P at the [001] Σ13 (510) symmetric tilt grain boundary in bcc Mo (solute coverage of one atom per 0.76 nm²) was studied in RPBE (remark: only its sign in r2SCAN was checked against measurements), where its Rice-Wang change in cleavage work per impurity atom (negative when embrittling), impurity at its minimum-energy site on either cleaved surface equals -0.86 eV.
Within DFT-PBEsol, Ni at the coincidence-site-lattice interface Ru(0001)/β-Si3N4(0001) (Γ = 1/1.58 atoms/nm², 25:3 interface supercell, twisted by 30°, Si3N4 lattice strained 2.6% and 2.6%) (remark: the same calculation in r2SCAN missed its lab check; an idealized interface, with no sites tried inside the Si3N4) is found to have a solute-induced change in the work of separation per solute atom in the Rice-Wang model, solute on the Ru side after fracture (negative = embrittling) of 0.46 eV.